At the r2SCAN+SOC level, the (1 0 1) tetragonal Pd4As surface (P-42_1c) (7.6 Å film) shows a work function of 4.52 eV.
According to PBEsol+D3(BJ), a two-dimensional (2D) nanosheet of rhombohedral SbSe2 (R-3m) (2 layers) (remark: doubtful: the result may have an error that comes from the set-up or the analysis) has a work function of 5.35 eV.